Relaxed structures from a DFT study of interstitial Na at the perfect 60° dislocation in Si (Fd-3m)

They can include metastable forms and reference structures, such as a clean host or a free molecule. Learned potentials proposed many of the starting structures, and made any amorphous part.

The defect in the dipole's cell (NaSi576, charge +1), relaxed in r2SCAN:
577
Lattice="18.2425 -18.9558 -1.0481 21.6862 18.9558 0.6063 0 0 15.3992" pbc="T T T"
Si 23.823 -0.399 -0.18
Si 25.966 0.448 -0.205
Si 17.624 -2.761 -0.062
Si 19.823 -16.202 0.007
Si 22.109 -15.405 0.02
Si 20.042 -6.726 0.049
Si 22.253 -5.931 0.046
Si 15.475 -3.596 0.006
Si 22.084 -3.566 -0.04
Si 24.285 -2.742 -0.033
Si 15.492 -15.426 0.062
Si 15.64 -13.075 0.131
Si 22.272 -13.037 0.069
Si 24.546 -12.278 0.111
Si 17.845 -12.248 0.086
Si 17.888 -9.89 0.104
Si 24.588 -9.884 0.107
Si 20.099 -9.088 0.08
Si 13.498 -6.827 0.143
Si 26.83 -6.665 0.119
Si 15.64 -5.948 0.085
Si 29.057 -3.351 0.122
Si 11.297 -3.177 0.142
Si 13.542 -9.144 0.172
Si 26.845 -9.089 0.167
Si 29.088 -5.793 0.185
Si 11.342 -9.87 0.34
Si 31.584 -2.658 0.315
Si 10.892 -0.929 0.33
Si 32.259 -0.304 0.419
Si 9.127 -6.139 0.48
Si 38.8 -0.426 0.507
Si 34.532 0.406 0.508
Si 6.912 -6.778 0.603
Si 9.143 -3.854 0.586
Si 34.959 2.744 0.721
Si 4.99 -2.746 0.754
Si 30.791 3.876 0.884
Si 33.029 6.781 0.876
Si 5.435 -0.411 0.967
Si 7.71 0.309 1.037
Si 1.149 0.412 0.971
Si 30.808 6.159 0.993
Si 29.044 0.985 1.124
Si 8.401 2.617 1.132
Si 28.595 9.873 1.139
Si 28.631 3.217 1.347
Si 10.842 3.285 1.341
Si 10.841 5.738 1.296
Si 26.436 6.824 1.335
Si 13.088 9.051 1.314
Si 26.396 9.142 1.307
Si 24.301 13.068 1.348
Si 17.678 5.909 1.433
Si 24.296 5.938 1.394
Si 13.095 6.626 1.359
Si 19.889 6.707 1.431
Si 19.837 9.07 1.4
Si 15.343 9.854 1.374
Si 22.048 9.876 1.376
Si 15.393 12.249 1.371
Si 22.096 12.235 1.394
Si 17.666 13.016 1.412
Si 24.457 15.419 1.416
Si 15.623 2.723 1.496
Si 22.31 2.748 1.542
Si 17.831 3.544 1.515
Si 24.459 3.584 1.474
Si 17.836 15.384 1.46
Si 20.121 16.187 1.473
Si 13.976 -0.458 1.674
Si 20.537 -0.414 1.726
Si 27.184 -0.299 1.744
Si 16.115 0.387 1.663
Si 22.713 0.406 1.735
Si 18.76 -15.399 1.944
Si 18.75 -3.569 1.88
Si 25.445 -3.54 1.938
Si 14.375 -2.807 1.926
Si 20.932 -2.762 1.869
Si 16.525 -16.235 1.967
Si 18.928 -13.04 2
Si 21.166 -12.243 1.996
Si 21.212 -9.877 2.005
Si 16.799 -9.092 2.035
Si 23.449 -9.095 2.023
Si 16.736 -6.741 2.011
Si 23.401 -6.718 1.985
Si 18.92 -5.928 1.967
Si 25.635 -5.917 2.023
Si 12.362 -3.905 2.046
Si 27.665 -2.697 1.985
Si 14.589 -12.246 2.065
Si 14.615 -9.912 2.094
Si 27.97 -9.932 2.112
Si 30.229 -6.64 2.135
Si 12.434 -6.186 2.121
Si 32.518 -5.894 2.245
Si 31.274 0.866 2.231
Si 10.236 -9.157 2.304
Si 32.654 -3.507 2.288
Si 34.999 -2.761 2.348
Na 29.991 -1.416 2.307
Si 10.229 -6.857 2.366
Si 35.513 -0.43 2.432
Si 8.124 -2.95 2.546
Si 37.781 0.382 2.452
Si 5.863 -5.96 2.551
Si 5.937 -3.635 2.647
Si 33.996 3.649 2.667
Si 10.846 -0.897 2.775
Si 31.778 3.059 2.776
Si 34.07 5.974 2.774
Si 2.191 -0.399 2.896
Si 4.479 0.404 2.936
Si 8.568 -0.669 2.958
Si 4.953 2.74 2.993
Si 29.714 6.839 2.976
Si 29.696 9.141 3.036
Si 7.299 3.46 3.059
Si 7.418 5.851 3.093
Si 27.547 6.063 3.245
Si 9.707 6.59 3.198
Si 11.962 9.885 3.221
Si 25.307 9.938 3.226
Si 12.15 2.622 3.322
Si 14.287 5.872 3.306
Si 16.521 6.687 3.345
Si 23.19 6.727 3.318
Si 16.483 9.067 3.309
Si 23.137 9.082 3.294
Si 18.722 9.856 3.325
Si 18.775 12.224 3.334
Si 25.343 12.264 3.259
Si 21.014 13.027 3.33
Si 25.557 2.795 3.415
Si 14.397 3.49 3.385
Si 21.175 3.557 3.448
Si 27.636 3.739 3.383
Si 21.007 5.915 3.363
Si 21.191 15.387 3.388
Si 23.434 16.219 3.37
Si 12.691 0.304 3.502
Si 18.993 2.746 3.462
Si 17.221 -0.424 3.63
Si 19.385 0.4 3.623
Si 23.923 -0.392 3.68
Si 26.095 0.483 3.68
Si 22.089 -3.561 3.819
Si 17.632 -2.767 3.796
Si 19.823 -16.198 3.858
Si 15.476 -15.426 3.9
Si 22.104 -15.398 3.87
Si 22.269 -13.034 3.919
Si 17.843 -12.25 3.935
Si 20.099 -9.088 3.93
Si 20.043 -6.723 3.897
Si 15.64 -5.955 3.941
Si 22.256 -5.928 3.899
Si 15.485 -3.601 3.851
Si 11.22 -2.997 3.856
Si 24.298 -2.742 3.854
Si 15.633 -13.071 3.971
Si 24.542 -12.276 3.959
Si 17.887 -9.89 3.954
Si 24.584 -9.887 3.957
Si 26.839 -9.097 4.018
Si 13.511 -6.868 4.049
Si 26.817 -6.678 3.976
Si 29.078 -5.832 4.043
Si 29.017 -3.414 4.036
Si 13.545 -9.177 4.053
Si 11.338 -9.895 4.197
Si 31.55 -2.669 4.24
Si 32.088 -0.272 4.2
Si 9.136 -6.093 4.318
Si 34.431 0.42 4.322
Si 6.921 -6.751 4.445
Si 9.135 -3.795 4.41
Si 38.81 -0.432 4.365
Si 5.014 -2.747 4.621
Si 34.933 2.746 4.563
Si 33.019 6.753 4.738
Si 1.137 0.417 4.816
Si 30.795 3.813 4.797
Si 5.536 -0.423 4.858
Si 30.801 6.109 4.868
Si 7.88 0.288 4.975
Si 8.433 2.623 4.993
Si 28.598 9.897 4.985
Si 26.422 6.865 5.134
Si 26.393 9.175 5.129
Si 10.857 3.293 5.2
Si 10.847 5.742 5.151
Si 24.297 5.942 5.238
Si 13.098 6.628 5.212
Si 13.09 9.052 5.168
Si 15.345 9.853 5.226
Si 22.048 9.876 5.227
Si 15.396 12.245 5.225
Si 22.098 12.236 5.246
Si 24.307 13.064 5.209
Si 15.613 2.723 5.343
Si 28.714 2.986 5.325
Si 24.448 3.586 5.329
Si 17.675 5.905 5.284
Si 19.887 6.704 5.284
Si 19.837 9.069 5.252
Si 17.668 13.011 5.263
Si 17.841 15.376 5.313
Si 24.473 15.418 5.28
Si 20.122 16.183 5.323
Si 22.301 2.752 5.385
Si 17.828 3.538 5.366
Si 13.844 -0.503 5.497
Si 16.011 0.375 5.498
Si 20.55 -0.415 5.557
Si 22.714 0.409 5.551
Si 18.753 -3.573 5.735
Si 20.933 -2.763 5.724
Si 27.248 -0.324 5.676
Si 16.511 -16.231 5.811
Si 18.753 -15.402 5.793
Si 21.164 -12.244 5.848
Si 23.406 -6.714 5.839
Si 18.926 -5.931 5.819
Si 12.29 -3.736 5.809
Si 25.519 -3.521 5.806
Si 14.377 -2.81 5.763
Si 18.925 -13.042 5.851
Si 14.597 -12.271 5.922
Si 21.212 -9.877 5.857
Si 16.8 -9.095 5.887
Si 23.451 -9.093 5.874
Si 16.743 -6.741 5.862
Si 12.386 -6.06 5.938
Si 25.641 -5.903 5.882
Si 27.76 -2.65 5.887
Si 14.629 -9.946 5.955
Si 27.972 -9.927 5.964
Si 30.231 -6.636 6
Si 10.239 -9.139 6.145
Si 32.519 -5.885 6.093
Si 10.22 -6.837 6.205
Si 32.669 -3.494 6.166
Si 35.006 -2.754 6.194
Si 35.472 -0.416 6.25
Si 31.373 0.666 6.22
Si 37.759 0.387 6.284
Si 5.88 -5.955 6.407
Si 8.185 -2.949 6.419
Si 29.094 0.883 6.4
Si 5.982 -3.626 6.512
Si 34.005 3.631 6.535
Si 31.82 2.945 6.642
Si 34.076 5.957 6.631
Si 2.171 -0.395 6.727
Si 4.44 0.416 6.746
Si 4.952 2.746 6.835
Si 29.705 6.862 6.82
Si 8.77 -0.726 6.915
Si 7.3 3.476 6.9
Si 7.417 5.861 6.939
Si 29.699 9.16 6.879
Si 9.707 6.597 7.047
Si 27.572 3.896 7.135
Si 27.502 6.179 7.058
Si 23.142 9.083 7.144
Si 11.964 9.889 7.076
Si 25.324 9.914 7.087
Si 25.361 12.25 7.115
Si 12.153 2.591 7.181
Si 14.394 3.48 7.238
Si 14.284 5.864 7.159
Si 21.016 5.913 7.213
Si 16.518 6.682 7.196
Si 23.199 6.729 7.168
Si 16.481 9.062 7.16
Si 18.718 9.853 7.176
Si 18.772 12.221 7.186
Si 21.01 13.024 7.18
Si 21.184 15.384 7.237
Si 23.419 16.224 7.213
Si 18.997 2.746 7.312
Si 25.562 2.793 7.253
Si 21.181 3.553 7.301
Si 17.221 -0.42 7.446
Si 12.754 0.278 7.426
Si 23.822 -0.404 7.517
Si 19.397 0.399 7.454
Si 25.961 0.442 7.505
Si 17.622 -2.762 7.64
Si 19.824 -16.201 7.708
Si 22.109 -15.404 7.721
Si 15.474 -3.597 7.707
Si 22.096 -3.564 7.668
Si 24.302 -2.742 7.692
Si 15.485 -15.43 7.764
Si 15.637 -13.079 7.833
Si 22.273 -13.036 7.77
Si 24.547 -12.275 7.811
Si 17.843 -12.25 7.787
Si 17.888 -9.891 7.805
Si 24.591 -9.881 7.809
Si 20.099 -9.088 7.781
Si 13.498 -6.83 7.843
Si 20.043 -6.725 7.75
Si 26.838 -6.657 7.825
Si 15.639 -5.949 7.786
Si 22.254 -5.929 7.75
Si 11.297 -3.177 7.841
Si 13.54 -9.147 7.873
Si 26.847 -9.083 7.869
Si 29.091 -5.768 7.891
Si 29.092 -3.315 7.85
Si 11.34 -9.876 8.041
Si 10.892 -0.929 8.03
Si 31.534 -2.628 8.06
Si 32.234 -0.32 8.139
Si 9.126 -6.139 8.181
Si 38.799 -0.426 8.21
Si 34.508 0.402 8.214
Si 6.911 -6.778 8.303
Si 9.142 -3.854 8.286
Si 34.952 2.737 8.426
Si 4.99 -2.745 8.454
Si 30.794 3.849 8.598
Si 33.026 6.775 8.578
Si 5.435 -0.411 8.667
Si 7.71 0.309 8.737
Si 1.149 0.412 8.671
Si 30.811 6.135 8.7
Si 29.047 0.916 8.847
Si 8.401 2.617 8.832
Si 28.594 9.873 8.841
Si 28.64 3.165 9.035
Si 10.843 3.285 9.042
Si 10.841 5.737 8.997
Si 26.436 6.822 9.035
Si 13.089 9.049 9.019
Si 26.397 9.14 9.007
Si 24.301 13.069 9.047
Si 17.678 5.909 9.133
Si 24.296 5.936 9.093
Si 13.095 6.625 9.061
Si 19.889 6.706 9.131
Si 19.837 9.069 9.1
Si 15.344 9.854 9.075
Si 22.048 9.875 9.075
Si 15.393 12.248 9.075
Si 22.096 12.235 9.094
Si 17.667 13.016 9.112
Si 24.458 15.419 9.116
Si 15.624 2.723 9.195
Si 22.31 2.747 9.242
Si 17.832 3.544 9.215
Si 24.459 3.583 9.172
Si 17.84 15.385 9.167
Si 20.124 16.187 9.175
Si 13.976 -0.458 9.374
Si 20.539 -0.415 9.426
Si 16.115 0.387 9.363
Si 22.715 0.405 9.434
Si 27.187 -0.295 9.451
Si 18.759 -15.399 9.644
Si 18.751 -3.57 9.58
Si 25.539 -3.503 9.644
Si 14.373 -2.807 9.625
Si 20.934 -2.762 9.57
Si 16.523 -16.236 9.667
Si 18.929 -13.039 9.7
Si 21.168 -12.24 9.695
Si 21.217 -9.872 9.705
Si 16.794 -9.097 9.735
Si 23.455 -9.085 9.723
Si 16.735 -6.744 9.711
Si 23.415 -6.705 9.685
Si 18.919 -5.93 9.667
Si 25.65 -5.888 9.724
Si 12.362 -3.905 9.745
Si 27.78 -2.61 9.704
Si 14.577 -12.259 9.765
Si 14.611 -9.922 9.794
Si 27.973 -9.928 9.812
Si 30.229 -6.628 9.838
Si 12.434 -6.187 9.821
Si 32.517 -5.884 9.944
Si 10.236 -9.158 10.003
Si 32.642 -3.497 9.983
Si 34.99 -2.76 10.047
Si 31.171 0.718 9.958
Si 10.229 -6.859 10.065
Si 35.505 -0.429 10.133
Si 8.124 -2.949 10.246
Si 37.774 0.382 10.152
Si 5.862 -5.958 10.25
Si 5.937 -3.633 10.347
Si 33.958 3.619 10.367
Si 10.846 -0.897 10.475
Si 31.755 2.941 10.461
Si 34.057 5.949 10.473
Si 2.192 -0.399 10.596
Si 4.48 0.405 10.635
Si 8.568 -0.669 10.658
Si 4.954 2.741 10.693
Si 29.716 6.834 10.674
Si 29.697 9.137 10.735
Si 7.3 3.462 10.759
Si 7.419 5.852 10.793
Si 27.55 6.055 10.939
Si 9.708 6.593 10.898
Si 11.962 9.894 10.922
Si 25.306 9.939 10.924
Si 12.15 2.622 11.022
Si 14.288 5.871 11.007
Si 16.522 6.686 11.045
Si 23.19 6.727 11.017
Si 16.484 9.066 11.009
Si 23.136 9.082 10.993
Si 18.722 9.855 11.025
Si 18.775 12.223 11.034
Si 25.343 12.264 10.958
Si 21.015 13.026 11.029
Si 25.559 2.798 11.115
Si 14.398 3.489 11.085
Si 21.176 3.557 11.147
Si 27.643 3.729 11.064
Si 21.008 5.915 11.062
Si 21.194 15.387 11.088
Si 23.436 16.22 11.07
Si 12.691 0.304 11.202
Si 18.994 2.746 11.162
Si 17.223 -0.424 11.33
Si 19.386 0.4 11.323
Si 23.926 -0.392 11.382
Si 26.093 0.488 11.377
Si 22.103 -3.558 11.513
Si 17.63 -2.767 11.493
Si 24.317 -2.741 11.535
Si 19.824 -16.197 11.557
Si 15.469 -15.429 11.599
Si 22.106 -15.396 11.569
Si 22.271 -13.031 11.618
Si 17.841 -12.251 11.633
Si 20.099 -9.087 11.628
Si 20.046 -6.722 11.595
Si 15.638 -5.955 11.64
Si 22.259 -5.925 11.595
Si 15.484 -3.601 11.55
Si 11.22 -2.997 11.555
Si 15.631 -13.075 11.67
Si 24.545 -12.27 11.658
Si 17.887 -9.891 11.653
Si 24.59 -9.878 11.655
Si 26.846 -9.082 11.715
Si 13.511 -6.869 11.748
Si 26.836 -6.657 11.67
Si 29.086 -5.77 11.731
Si 29.078 -3.32 11.68
Si 13.543 -9.179 11.751
Si 11.337 -9.899 11.895
Si 31.5 -2.635 11.881
Si 32.064 -0.3 11.896
Si 9.135 -6.093 12.017
Si 34.408 0.413 12.019
Si 6.921 -6.75 12.143
Si 9.135 -3.795 12.11
Si 38.812 -0.432 12.061
Si 5.015 -2.747 12.321
Si 34.926 2.738 12.258
Si 33.017 6.749 12.434
Si 1.138 0.418 12.514
Si 30.805 3.794 12.468
Si 5.537 -0.423 12.557
Si 30.803 6.093 12.56
Si 7.88 0.288 12.675
Si 8.434 2.623 12.693
Si 28.597 9.899 12.68
Si 10.848 5.743 12.85
Si 26.422 6.865 12.826
Si 26.393 9.175 12.825
Si 10.858 3.294 12.9
Si 24.297 5.945 12.938
Si 13.099 6.629 12.911
Si 13.09 9.053 12.865
Si 15.345 9.853 12.925
Si 22.049 9.876 12.926
Si 15.395 12.246 12.92
Si 22.098 12.236 12.946
Si 24.307 13.064 12.909
Si 15.613 2.722 13.043
Si 28.718 2.999 13.018
Si 24.449 3.589 13.026
Si 17.675 5.905 12.984
Si 19.887 6.704 12.984
Si 19.837 9.069 12.952
Si 17.668 13.012 12.962
Si 17.842 15.377 13.006
Si 24.473 15.418 12.98
Si 20.123 16.183 13.021
Si 22.303 2.753 13.085
Si 17.828 3.538 13.066
Si 13.844 -0.503 13.196
Si 16.011 0.375 13.197
Si 22.716 0.411 13.249
Si 20.551 -0.414 13.258
Si 18.753 -3.573 13.43
Si 20.933 -2.763 13.413
Si 27.251 -0.32 13.371
Si 16.511 -16.231 13.507
Si 18.754 -15.402 13.491
Si 18.925 -13.042 13.549
Si 21.165 -12.243 13.546
Si 23.409 -6.711 13.534
Si 18.926 -5.931 13.516
Si 12.29 -3.735 13.508
Si 25.528 -3.516 13.492
Si 14.377 -2.81 13.463
Si 27.773 -2.644 13.548
Si 14.596 -12.271 13.62
Si 21.213 -9.875 13.555
Si 16.8 -9.094 13.585
Si 23.452 -9.091 13.572
Si 16.743 -6.74 13.561
Si 12.386 -6.06 13.636
Si 25.644 -5.899 13.572
Si 14.629 -9.946 13.653
Si 27.973 -9.924 13.659
Si 30.228 -6.626 13.679
Si 10.24 -9.139 13.843
Si 32.518 -5.885 13.787
Si 32.662 -3.494 13.786
Si 10.22 -6.837 13.904
Si 35.002 -2.755 13.884
Si 35.475 -0.417 13.936
Si 31.372 0.667 13.908
Si 37.761 0.387 13.98
Si 5.88 -5.955 14.106
Si 8.185 -2.949 14.119
Si 29.093 0.897 14.084
Si 5.982 -3.626 14.211
Si 34.004 3.631 14.23
Si 31.817 2.948 14.333
Si 34.075 5.958 14.327
Si 2.171 -0.395 14.426
Si 4.44 0.416 14.445
Si 4.952 2.747 14.534
Si 29.704 6.865 14.506
Si 8.77 -0.726 14.615
Si 7.3 3.477 14.599
Si 7.418 5.862 14.637
Si 29.699 9.163 14.573
Si 9.708 6.599 14.745
Si 27.57 3.908 14.825
Si 27.5 6.189 14.754
Si 23.142 9.084 14.844
Si 11.963 9.895 14.769
Si 25.325 9.914 14.785
Si 25.361 12.25 14.814
Si 12.153 2.591 14.88
Si 14.394 3.48 14.937
Si 14.284 5.864 14.858
Si 21.016 5.914 14.913
Si 16.518 6.682 14.895
Si 23.199 6.73 14.868
Si 16.481 9.062 14.858
Si 18.718 9.853 14.875
Si 18.771 12.221 14.885
Si 21.01 13.024 14.88
Si 21.183 15.384 14.936
Si 23.419 16.224 14.912
Si 18.997 2.746 15.011
Si 25.562 2.8 14.953
Si 21.181 3.554 15
Si 17.22 -0.42 15.145
Si 12.754 0.278 15.125
Si 19.396 0.399 15.153
